DFT results

crystal & case & theory & remark & result \\
\hline
3C-SiC (F-43m) with Bi on 0.926% of the C sites (4.5×10²⁰ cm⁻³) & periodic array of neutral dopants, at the undoped r2SCAN lattice, no spin-orbit coupling & r2SCAN & the same calculation in HSE06 missed its lab check & optical effective mass of the undoped host in the rigid-band approximation at the same electron concentration 0.327 m0; ħω_p (unscreened, undoped host in the RBA, equal electron density) 1.38 eV \\
Si$_{3}$Ge (P-4m2) doped with aluminum to 2.5×10²⁰ cm⁻³ (2.08% of the germanium sites) & ordered alloy phase, periodic dopants in the neutral charge state, undoped r2SCAN lattice vectors, spin-orbit effects omitted & LAK on r²SCAN geometries & the same calculation in HSE06 missed its lab check & plasma effective mass of holes (undoped host, rigid bands, same carrier density) 0.331 m0; unscreened free-carrier plasma energy from rigid emptying of the undoped host's valence bands to the same hole concentration 1.02 eV \\
bulk SiGe (F-43m) in which 3.12% of the germanium sites are occupied by phosphorus (impurity density 7.3×10²⁰ cm⁻³) & ordered alloy phase, periodic dopants in the neutral charge state, undoped r2SCAN lattice vectors, spin-orbit effects omitted & HSE06 on r²SCAN geometries & this method missed its lab check & optical effective mass of the undoped host in the rigid-band approximation at the same electron concentration 0.361 m0; ħω_p (unscreened, undoped host in the RBA, equal electron density) 1.67 eV \\
4H-SiC (P63mc) with Ga on 0.781% of the Si sites (3.8×10²⁰ cm⁻³) & periodic array of neutral dopants, site beside 4 C (hexagonal), at the undoped r2SCAN lattice, site symmetry 3m, no spin-orbit coupling & r2SCAN & the same calculation in HSE06 missed its lab check; another form is close in energy, and other methods may prefer it & plasma effective mass of holes (undoped host, rigid bands, same carrier density) 1.19 m0; unscreened free-carrier plasma energy from rigid emptying of the undoped host's valence bands to the same hole concentration 0.663 eV \\
diamond-structure Si (Fd-3m) in which Al replaces 1.56% of the atoms (N_Al = 7.7×10²⁰ cm⁻³) & regularly spaced neutral dopants, constrained to the pristine r2SCAN cell, no SO coupling & TASK on r²SCAN geometries & the same calculation in HSE06 missed its lab check & plasma effective mass of holes (undoped host, rigid bands, same carrier density) 0.332 m0; unscreened free-carrier plasma energy from rigid emptying of the undoped host's valence bands to the same hole concentration 1.79 eV \\
heavily Al-doped 4H-SiC (P6_3mc) with 2.08% substitution on the Si sublattice (1.0×10²¹ cm⁻³) & periodic supercell, dopant charge state q = 0, h site next to 4 C, undoped r2SCAN cell parameters, site point group 3m, SOC not included & HSE06 on r²SCAN geometries & this method missed its lab check; another form is close in energy, and other methods may prefer it & plasma effective mass of holes (undoped host, rigid bands, same carrier density) 1.03 m0; unscreened free-carrier plasma energy from rigid emptying of the undoped host's valence bands to the same hole concentration 1.16 eV \\
heavily P-doped 4H-SiC (P6_3mc) with 2.78% substitution on the Si sublattice (1.3×10²¹ cm⁻³) & ordered array of neutral impurities on quasi-cubic (k) sites, 4 nearest-neighbor C, pure host's r2SCAN lattice, local symmetry 3m, spin-orbit coupling neglected & r2SCAN & the same calculation in HSE06 missed its lab check; another form is close in energy, and other methods may prefer it & optical effective mass of the undoped host in the rigid-band approximation at the same electron concentration 0.443 m0; ħω_p (unscreened, undoped host in the RBA, equal electron density) 2.04 eV \\
Si$_{3}$Ge:Sb (P-4m2, 4.17% of Si sites, [Sb] = 1.5×10²¹ cm⁻³) & ordered alloy, periodic array of neutral dopants, site beside 2 Si and 2 Ge, at the undoped r2SCAN lattice, site symmetry mm2, no spin-orbit coupling & TASK on r²SCAN geometries & the same calculation in HSE06 missed its lab check; another form is close in energy, and other methods may prefer it & optical effective mass of the undoped host in the rigid-band approximation at the same electron concentration 0.453 m0; ħω_p (unscreened, undoped host in the RBA, equal electron density) 2.14 eV \\
Si (Fd-3m) with In on 0.463% of the Si sites (2.3×10²⁰ cm⁻³) & periodic array of neutral dopants, at the undoped r2SCAN lattice, no spin-orbit coupling & TASK on r²SCAN geometries & the same calculation in HSE06 missed its lab check & plasma effective mass of holes (undoped host, rigid bands, same carrier density) 0.305 m0; unscreened free-carrier plasma energy from rigid emptying of the undoped host's valence bands to the same hole concentration 1.02 eV \\
bulk SiGe (F-43m) in which 3.12% of the germanium sites are occupied by thallium (impurity density 7.3×10²⁰ cm⁻³) & ordered alloy phase, periodic dopants in the neutral charge state, undoped r2SCAN lattice vectors, spin-orbit effects omitted & LAK on r²SCAN geometries & the same calculation in HSE06 missed its lab check & plasma effective mass of holes (undoped host, rigid bands, same carrier density) 0.334 m0; unscreened free-carrier plasma energy from rigid emptying of the undoped host's valence bands to the same hole concentration 1.74 eV \\
diamond-structure Si (Fd-3m) in which Te replaces 1.56% of the atoms (N_Te = 7.7×10²⁰ cm⁻³) & regularly spaced neutral dopants, constrained to the pristine r2SCAN cell, no SO coupling & LAK on r²SCAN geometries & the same calculation in HSE06 missed its lab check & optical effective mass of the undoped host in the rigid-band approximation at the same electron concentration 0.388 m0; ħω_p (unscreened, undoped host in the RBA, equal electron density) 2.35 eV \\
2H-MoSe2 (P63/mmc) with As on 1.56% of the Se sites (5.0×10²⁰ cm⁻³) & bulk layered crystal, periodic array of neutral dopants, at the undoped r2SCAN+rVV10 lattice, no spin-orbit coupling & r²SCAN on r²SCAN+rVV10 geometries & the same calculation in HSE06 missed its lab check & plasma effective mass of holes (undoped host, rigid bands, same carrier density) 0.997 m0; unscreened free-carrier plasma energy from rigid emptying of the undoped host's valence bands to the same hole concentration 0.835 eV \\
Si$_{3}$Ge (P-4m2 phase) in which phosphorus substitutes for 1.56% of the germanium (1.9×10²⁰ P atoms per cubic centimeter) & ordered alloy phase, periodic dopants in the neutral charge state, undoped r2SCAN lattice vectors, spin-orbit effects omitted & r2SCAN & the same calculation in HSE06 missed its lab check; the sampled k-points may miss some valleys & optical effective mass for the same electron doping modelled by a uniform neutralising background instead of dopants 0.451 m0; bare plasma energy of the jellium-doped host at the same electron density 0.759 eV \\
cubic SiC (3C, F-43m) with 3.7% of the silicon atoms replaced by boron (1.8×10²¹ cm⁻³) & regularly spaced neutral dopants, constrained to the pristine r2SCAN cell, no SO coupling & HSE06 on r²SCAN geometries & this method missed its lab check & plasma effective mass of holes (undoped host, rigid bands, same carrier density) 0.690 m0; unscreened free-carrier plasma energy from rigid emptying of the undoped host's valence bands to the same hole concentration 1.89 eV \\
2H-WSe$_{2}$ (P63/mmc) containing 2.0×10²¹ cm⁻³ substitutional Ta_W defects (12.5% of W sites) & layered bulk, neutral dopants in a periodic supercell, undoped r2SCAN+rVV10 lattice parameters, without SOC & r²SCAN on r²SCAN+rVV10 geometries & the same calculation in HSE06 missed its lab check & plasma effective mass of holes (undoped host, rigid bands, same carrier density) 0.904 m0; unscreened free-carrier plasma energy from rigid emptying of the undoped host's valence bands to the same hole concentration 1.75 eV \\
3C-SiC (F-43m) with Sb on 6.25% of the C sites (3.0×10²¹ cm⁻³) & periodic array of neutral dopants, at the undoped r2SCAN lattice, no spin-orbit coupling & LAK on r²SCAN geometries & the same calculation in HSE06 missed its lab check & optical effective mass of the undoped host in the rigid-band approximation at the same electron concentration 0.419 m0; ħω_p (unscreened, undoped host in the RBA, equal electron density) 3.15 eV \\